Simulation summary

crystal & space group & functional & result \\
\hline
MoLa$_2$O$_6$ & No. 121 & HSE & formation energy -2.9 eV/atom \\
ordered CdSe$_{0.5}$S$_{0.5}$ & No. 156 & r²SCAN & lattice thermal conductivity along a at 300 K by the Boltzmann equation in r2SCAN 8.04 W/(m K); lattice thermal conductivity along b at 300 K by the Boltzmann equation in r2SCAN 8.04 W/(m K); lattice thermal conductivity along c at 300 K by the Boltzmann equation in r2SCAN 8.08 W/(m K); free path beyond which half of the heat is carried at 300 K by the Boltzmann equation in r2SCAN 204.7 nm; mean lattice thermal conductivity with one isotope of each element at 300 K by the Boltzmann equation in r2SCAN 8.26 W/(m K); share of the heat-carrying phonons' scattering that is by four-phonon collisions at 300 K by the Boltzmann equation in r2SCAN 36.6 % \\